Relaxed structures from a DFT study of Be on Si's site at the Si core of the Lomer edge dislocation in SiC (F-43m)

They can include metastable forms and reference structures, such as a clean host or a free molecule. Learned potentials proposed many of the starting structures, and made any amorphous part.

The defect in the dipole's cell (BeC280Si279, charge +1, net moment 1 μB), relaxed in r2SCAN:
560
Lattice="15.3561 -15.482 -1.5404 15.3562 15.482 1.5401 0 0 12.3218" pbc="T T T"
Si 15.304 -13.827 0
C 13.906 -12.656 0.001
C 16.953 -12.732 0
Si 18.829 -9.453 -0.002
Si 15.746 -9.4 0.001
Si 12.735 -9.319 0.001
Si 9.727 -9.205 0.001
C 20.436 -8.369 -0.003
C 14.274 -8.265 0
C 17.312 -8.311 -0.001
C 8.187 -8.19 0.001
C 11.268 -8.203 0.001
Si 6.645 -5.154 0
Si 9.723 -5.151 -0.001
Si 12.732 -5.065 -0.001
Si 15.732 -4.99 -0.001
Si 18.823 -4.956 -0.001
Si 21.966 -4.889 -0.001
Si 25.118 -4.887 0.001
C 8.182 -4.167 -0.001
C 5.169 -4.056 0.001
C 11.194 -4.048 -0.002
C 14.165 -3.904 -0.001
C 17.217 -3.864 -0.001
C 20.34 -3.797 -0.001
C 26.742 -3.795 0.001
C 23.541 -3.699 0
Si 6.994 -1.005 -0.013
Si 9.321 -1.005 -0.007
Si 4.152 -0.692 0.016
Si 12.203 -0.67 0
Si 1.107 -0.591 0.002
Si 15.256 -0.583 0
Si 18.359 -0.519 -0.001
Si 28.72 -0.523 0.001
Si 21.549 -0.369 0
Si 25.531 -0.371 0.001
C 15.058 -14.91 1.541
Si 14.07 -11.567 1.542
Si 17.12 -11.638 1.54
C 18.755 -10.57 1.54
C 15.659 -10.494 1.54
C 12.672 -10.375 1.541
Si 8.186 -7.177 1.541
Si 11.271 -7.181 1.541
Si 14.286 -7.195 1.54
Si 17.326 -7.197 1.54
Si 20.437 -7.217 1.538
Si 23.542 -7.218 1.54
C 6.639 -6.17 1.541
C 9.732 -6.168 1.54
C 12.776 -6.114 1.539
C 15.787 -6.084 1.539
C 18.869 -6.084 1.539
C 21.987 -6.045 1.54
Si 8.182 -3.158 1.535
Si 5.244 -3.013 1.54
Si 11.118 -3.002 1.536
Si 14.041 -2.819 1.54
Si 17.099 -2.762 1.54
Si 20.257 -2.673 1.54
Si 26.824 -2.672 1.541
Si 23.54 -2.544 1.54
C 6.762 -2.04 1.536
C 9.597 -2.028 1.531
C 12.448 -1.753 1.54
C 15.469 -1.671 1.54
C 18.562 -1.615 1.54
C 28.518 -1.616 1.542
C 21.771 -1.484 1.54
C 25.31 -1.484 1.541
Si 6.179 1.4 1.502
Si 10.148 1.443 1.536
Si 3.033 1.586 1.537
Si 13.336 1.599 1.539
Si 16.422 1.661 1.539
Si 19.44 1.755 1.54
Si 27.642 1.753 1.541
Si 22.254 2.082 1.54
Si 24.829 2.081 1.541
C 8.215 2.4 1.527
C 4.751 2.643 1.541
C 11.611 2.658 1.539
C 14.773 2.757 1.54
C 17.821 2.829 1.54
C 20.703 3.047 1.54
C 26.38 3.046 1.541
C 23.542 3.321 1.541
Si 6.627 5.922 1.533
Si 12.914 6.044 1.544
Si 15.988 6.086 1.541
Si 18.995 6.164 1.541
Si 22.002 6.277 1.541
C 8.191 7.1 1.54
C 11.311 7.137 1.546
C 14.424 7.18 1.543
C 17.458 7.219 1.542
C 20.462 7.278 1.541
Si 18.99 10.411 1.542
Si 12.907 10.531 1.542
Si 15.993 10.49 1.542
C 14.509 11.619 1.542
C 17.555 11.572 1.543
C 3.901 -1.773 1.552
Si 9.772 5.958 1.55
Si 15.309 -13.825 3.082
C 13.909 -12.656 3.081
C 16.961 -12.732 3.081
Si 18.827 -9.45 3.08
Si 15.746 -9.4 3.081
Si 12.735 -9.318 3.081
Si 9.727 -9.205 3.081
C 20.432 -8.366 3.08
C 14.273 -8.265 3.08
C 17.312 -8.311 3.08
C 8.186 -8.19 3.081
C 11.267 -8.203 3.081
Si 6.648 -5.153 3.08
Si 9.724 -5.15 3.079
Si 12.733 -5.065 3.079
Si 15.732 -4.99 3.08
Si 18.823 -4.956 3.08
Si 21.965 -4.889 3.08
Si 25.117 -4.886 3.081
C 8.185 -4.165 3.078
C 5.172 -4.056 3.082
C 11.195 -4.048 3.077
C 14.165 -3.904 3.08
C 17.217 -3.864 3.08
C 20.34 -3.797 3.08
C 26.743 -3.795 3.081
C 23.54 -3.699 3.081
Si 7.029 -1.037 3.078
Si 9.334 -1.029 3.079
Si 4.171 -0.684 3.081
Si 12.197 -0.672 3.08
Si 1.119 -0.588 3.081
Si 15.251 -0.583 3.08
Si 18.356 -0.519 3.08
Si 28.725 -0.521 3.082
Si 21.549 -0.369 3.08
Si 25.532 -0.37 3.081
C 5.887 0.378 3.082
C 10.48 0.383 3.079
C 2.787 0.51 3.082
C 13.581 0.517 3.08
C 16.668 0.575 3.08
C 19.763 0.671 3.08
C 27.32 0.67 3.082
C 22.724 1.066 3.08
C 24.359 1.066 3.081
Si 8.191 3.565 3.075
Si 4.904 3.749 3.078
Si 11.474 3.762 3.08
Si 14.612 3.85 3.08
Si 17.659 3.917 3.08
Si 20.609 4.099 3.08
Si 26.475 4.098 3.082
Si 23.542 4.286 3.081
C 6.596 4.766 3.078
C 9.785 4.781 3.08
C 12.977 4.922 3.081
C 16.071 4.993 3.081
C 19.057 5.108 3.081
C 22.014 5.271 3.081
C 25.072 5.271 3.081
Si 11.299 8.279 3.084
Si 14.406 8.289 3.083
Si 17.442 8.286 3.082
Si 20.457 8.299 3.081
C 9.741 9.44 3.081
C 12.864 9.408 3.083
C 15.941 9.399 3.083
C 18.951 9.365 3.082
Si 14.626 12.718 3.083
Si 17.676 12.651 3.086
C 16.251 13.806 3.083
C 15.058 -14.91 4.621
Si 14.069 -11.567 4.621
Si 17.12 -11.638 4.621
C 18.755 -10.57 4.62
C 15.659 -10.494 4.62
C 12.672 -10.374 4.621
Si 8.187 -7.176 4.621
Si 11.271 -7.18 4.621
Si 14.285 -7.194 4.62
Si 17.325 -7.197 4.62
Si 20.437 -7.217 4.622
Si 23.542 -7.218 4.621
C 6.64 -6.168 4.622
C 9.732 -6.166 4.621
C 12.776 -6.112 4.62
C 15.787 -6.084 4.62
C 18.869 -6.084 4.621
C 21.987 -6.045 4.621
Si 8.185 -3.164 4.622
Si 5.247 -3.015 4.622
Si 11.122 -3.007 4.62
Si 14.04 -2.819 4.62
Si 17.098 -2.762 4.62
Si 20.256 -2.673 4.62
Si 26.826 -2.672 4.621
Si 23.54 -2.544 4.621
C 6.764 -2.043 4.622
C 9.602 -2.038 4.621
C 3.92 -1.76 4.622
C 12.447 -1.753 4.62
C 15.467 -1.67 4.62
C 18.561 -1.614 4.62
C 28.522 -1.615 4.622
C 21.77 -1.484 4.62
C 25.311 -1.484 4.621
Si 6.233 1.43 4.622
Si 10.141 1.439 4.621
Si 3.046 1.592 4.622
Si 13.329 1.6 4.62
Si 16.419 1.661 4.62
Si 19.439 1.756 4.62
Si 27.644 1.754 4.622
Si 22.253 2.082 4.62
Si 24.83 2.081 4.622
C 8.193 2.402 4.621
C 4.772 2.647 4.621
C 11.601 2.655 4.621
C 14.768 2.757 4.62
C 17.819 2.829 4.62
C 20.702 3.047 4.621
C 26.382 3.046 4.621
C 23.542 3.32 4.621
Si 6.623 5.93 4.621
Si 9.756 5.939 4.621
Si 12.906 6.039 4.621
Si 15.984 6.085 4.621
Si 18.994 6.164 4.62
Si 22.002 6.277 4.621
C 8.186 7.1 4.621
C 11.301 7.127 4.621
C 14.419 7.177 4.621
C 17.456 7.218 4.621
C 20.461 7.278 4.621
Si 18.992 10.411 4.622
Si 12.908 10.532 4.622
Si 15.993 10.489 4.623
C 14.511 11.62 4.622
C 17.556 11.57 4.625
Si 15.303 -13.827 6.163
C 13.906 -12.656 6.161
C 16.953 -12.732 6.161
Si 18.829 -9.453 6.162
Si 15.746 -9.399 6.16
Si 12.735 -9.318 6.161
Si 9.727 -9.205 6.161
C 20.435 -8.369 6.164
C 14.273 -8.265 6.16
C 17.312 -8.311 6.16
C 8.187 -8.189 6.161
C 11.267 -8.203 6.161
Si 6.648 -5.153 6.163
Si 9.724 -5.151 6.163
Si 12.732 -5.065 6.162
Si 15.732 -4.99 6.16
Si 18.823 -4.956 6.161
Si 21.966 -4.889 6.161
Si 25.118 -4.887 6.161
C 8.184 -4.164 6.165
C 5.172 -4.056 6.162
C 11.195 -4.048 6.163
C 14.165 -3.904 6.16
C 17.217 -3.864 6.16
C 20.34 -3.797 6.16
C 26.743 -3.795 6.161
C 23.541 -3.699 6.161
Si 7.03 -1.037 6.166
Si 9.334 -1.029 6.164
Si 4.171 -0.684 6.162
Si 12.197 -0.672 6.161
Si 1.118 -0.588 6.163
Si 15.251 -0.583 6.16
Si 18.356 -0.519 6.16
Si 28.725 -0.521 6.162
Si 21.549 -0.369 6.16
Si 25.533 -0.37 6.162
C 5.887 0.378 6.161
C 10.48 0.383 6.163
C 2.787 0.509 6.161
C 13.581 0.517 6.16
C 16.668 0.575 6.16
C 19.763 0.671 6.16
C 27.32 0.67 6.162
C 22.724 1.066 6.16
C 24.359 1.066 6.161
Si 8.191 3.565 6.167
Si 4.903 3.749 6.164
Si 11.474 3.762 6.161
Si 14.612 3.85 6.16
Si 17.659 3.917 6.16
Si 20.609 4.099 6.16
Si 26.475 4.098 6.162
Si 23.542 4.286 6.161
C 6.596 4.766 6.164
C 9.785 4.781 6.161
C 12.977 4.922 6.16
C 16.071 4.993 6.161
C 19.057 5.108 6.161
C 22.014 5.271 6.161
C 25.072 5.271 6.161
Si 11.299 8.279 6.158
Si 14.406 8.288 6.16
Si 17.442 8.286 6.161
Si 20.458 8.3 6.161
C 9.741 9.44 6.161
C 12.864 9.407 6.16
C 15.94 9.397 6.161
C 18.951 9.365 6.162
Si 14.629 12.719 6.162
Si 17.683 12.655 6.162
C 16.259 13.81 6.162
C 15.043 -14.913 7.702
Si 14.067 -11.568 7.702
Si 17.117 -11.64 7.702
C 18.755 -10.57 7.699
C 15.656 -10.493 7.7
C 12.671 -10.374 7.701
Si 8.186 -7.177 7.702
Si 11.271 -7.181 7.702
Si 14.286 -7.195 7.701
Si 17.326 -7.198 7.701
Si 20.438 -7.218 7.702
Si 23.546 -7.218 7.701
C 6.639 -6.17 7.703
C 9.732 -6.168 7.703
C 12.776 -6.113 7.701
C 15.787 -6.084 7.7
C 18.869 -6.084 7.701
C 21.989 -6.045 7.701
Si 8.182 -3.158 7.708
Si 5.244 -3.013 7.704
Si 11.118 -3.002 7.705
Si 14.041 -2.819 7.7
Si 17.098 -2.762 7.7
Si 20.257 -2.673 7.7
Si 26.825 -2.673 7.701
Si 23.54 -2.545 7.701
C 6.762 -2.039 7.71
C 9.597 -2.028 7.712
C 3.901 -1.774 7.692
C 12.448 -1.753 7.701
C 15.469 -1.671 7.7
C 18.562 -1.615 7.7
C 28.518 -1.616 7.701
C 21.771 -1.484 7.701
C 25.31 -1.484 7.701
Si 6.178 1.4 7.742
Si 10.148 1.443 7.706
Si 3.033 1.586 7.706
Si 13.336 1.599 7.702
Si 16.423 1.661 7.7
Si 19.441 1.755 7.7
Si 27.642 1.753 7.702
Si 22.254 2.081 7.7
Si 24.83 2.081 7.702
C 8.215 2.4 7.715
C 4.751 2.643 7.7
C 11.611 2.658 7.702
C 14.773 2.757 7.701
C 17.822 2.829 7.701
C 20.704 3.047 7.701
C 26.381 3.046 7.702
C 23.542 3.321 7.701
Si 6.627 5.921 7.709
Si 9.772 5.957 7.691
Si 12.913 6.044 7.698
Si 15.988 6.086 7.7
Si 18.996 6.164 7.7
Si 22.002 6.277 7.701
C 8.191 7.1 7.702
C 11.311 7.137 7.696
C 14.424 7.18 7.7
C 17.458 7.219 7.701
C 20.463 7.279 7.701
Si 18.992 10.41 7.702
Si 12.908 10.531 7.7
Si 15.993 10.488 7.7
C 14.51 11.619 7.701
C 17.556 11.57 7.699
Si 15.289 -13.83 9.242
C 13.894 -12.655 9.242
C 16.917 -12.733 9.241
Si 18.83 -9.456 9.241
Si 15.747 -9.4 9.241
Si 12.735 -9.319 9.242
Si 9.727 -9.205 9.242
C 20.437 -8.371 9.241
C 14.273 -8.265 9.241
C 17.313 -8.311 9.241
C 8.187 -8.19 9.242
C 11.268 -8.204 9.242
Si 6.645 -5.154 9.243
Si 9.723 -5.151 9.243
Si 12.732 -5.065 9.242
Si 15.732 -4.99 9.241
Si 18.823 -4.956 9.241
Si 21.966 -4.889 9.241
Si 25.119 -4.887 9.241
C 8.182 -4.167 9.245
C 5.169 -4.056 9.243
C 11.194 -4.048 9.243
C 14.165 -3.904 9.241
C 17.217 -3.864 9.24
C 20.34 -3.797 9.241
C 26.743 -3.795 9.242
C 23.541 -3.699 9.241
Si 4.152 -0.691 9.228
Si 12.203 -0.67 9.241
Si 1.107 -0.591 9.242
Si 15.256 -0.583 9.24
Si 18.359 -0.519 9.24
Si 28.72 -0.523 9.242
Si 21.549 -0.369 9.241
Si 25.531 -0.371 9.242
C 5.778 0.338 9.227
C 10.503 0.386 9.245
C 2.752 0.499 9.24
C 13.593 0.515 9.241
C 16.674 0.574 9.24
C 19.765 0.67 9.24
C 27.314 0.669 9.242
C 22.725 1.066 9.241
C 24.357 1.066 9.242
Si 8.262 3.597 9.222
Si 11.507 3.77 9.239
Si 14.626 3.852 9.241
Si 17.665 3.918 9.241
Si 20.612 4.099 9.241
Si 26.474 4.098 9.242
Si 23.543 4.285 9.241
C 9.828 4.816 9.228
C 12.997 4.931 9.239
C 16.08 4.995 9.241
C 19.061 5.109 9.241
C 22.015 5.272 9.241
C 25.072 5.271 9.242
Si 11.302 8.28 9.239
Si 14.408 8.289 9.241
Si 17.443 8.287 9.241
Si 20.458 8.299 9.242
C 9.743 9.441 9.241
C 12.866 9.407 9.241
C 15.942 9.399 9.241
C 18.951 9.365 9.242
Si 14.625 12.718 9.241
Si 17.676 12.65 9.238
C 16.251 13.806 9.241
Si 6.994 -1.003 9.259
Si 9.321 -1.004 9.25
Si 4.896 3.708 9.264
C 6.613 4.745 9.254
C 15.043 -14.913 10.783
Si 14.067 -11.569 10.783
Si 17.118 -11.64 10.781
C 18.755 -10.571 10.782
C 15.656 -10.493 10.782
C 12.671 -10.374 10.782
Si 8.186 -7.177 10.782
Si 11.271 -7.181 10.782
Si 14.286 -7.195 10.782
Si 17.326 -7.198 10.781
Si 20.438 -7.218 10.779
Si 23.546 -7.218 10.781
C 6.638 -6.171 10.783
C 9.732 -6.169 10.782
C 12.776 -6.114 10.781
C 15.788 -6.085 10.781
C 18.869 -6.084 10.781
C 21.989 -6.045 10.781
Si 8.179 -3.157 10.783
Si 5.237 -3.012 10.783
Si 11.116 -3 10.782
Si 14.041 -2.819 10.781
Si 17.099 -2.762 10.781
Si 20.257 -2.673 10.781
Si 26.824 -2.673 10.782
Si 23.54 -2.545 10.782
C 6.755 -2.041 10.784
C 9.593 -2.028 10.782
C 3.9 -1.765 10.783
C 12.448 -1.752 10.781
C 15.469 -1.671 10.781
C 18.562 -1.615 10.781
C 28.516 -1.617 10.783
C 21.771 -1.484 10.781
C 25.309 -1.484 10.782
Be 5.683 1.175 10.785
Si 10.258 1.474 10.782
Si 3.006 1.588 10.782
Si 13.37 1.604 10.781
Si 16.434 1.661 10.781
Si 19.445 1.755 10.781
Si 27.636 1.751 10.783
Si 22.255 2.081 10.781
Si 24.828 2.08 10.782
C 4.652 2.631 10.781
C 8.671 2.61 10.782
C 11.698 2.669 10.782
C 14.8 2.759 10.781
C 17.831 2.829 10.781
C 20.707 3.048 10.781
C 26.377 3.048 10.782
C 23.543 3.321 10.782
Si 6.633 5.921 10.782
Si 9.776 5.957 10.782
Si 12.918 6.045 10.782
Si 15.991 6.087 10.782
Si 18.996 6.164 10.781
Si 22.003 6.277 10.782
C 8.195 7.101 10.782
C 11.314 7.136 10.782
C 14.427 7.181 10.782
C 17.46 7.219 10.782
C 20.463 7.278 10.782
Si 18.99 10.411 10.783
Si 12.907 10.531 10.782
Si 15.993 10.49 10.782
C 14.509 11.619 10.782
C 17.555 11.572 10.781
C 5.779 0.338 12.338
C 10.503 0.386 12.319
C 2.752 0.5 12.324
C 13.593 0.515 12.321
C 16.674 0.574 12.321
C 19.765 0.67 12.321
C 27.314 0.669 12.323
C 22.725 1.066 12.322
C 24.357 1.066 12.323
Si 8.263 3.598 12.342
Si 4.897 3.707 12.299
Si 11.507 3.77 12.325
Si 14.626 3.852 12.322
Si 17.665 3.918 12.321
Si 20.612 4.099 12.322
Si 26.474 4.097 12.323
Si 23.543 4.285 12.323
C 6.613 4.745 12.31
C 9.828 4.816 12.336
C 12.997 4.931 12.325
C 16.08 4.995 12.323
C 19.061 5.109 12.322
C 22.015 5.271 12.322
C 25.072 5.271 12.323
Si 11.302 8.28 12.324
Si 14.408 8.29 12.323
Si 17.443 8.287 12.323
Si 20.457 8.299 12.322
C 9.743 9.441 12.322
C 12.866 9.407 12.323
C 15.942 9.399 12.323
C 18.951 9.366 12.323
Si 14.624 12.717 12.323
Si 17.677 12.654 12.323
C 16.247 13.806 12.323
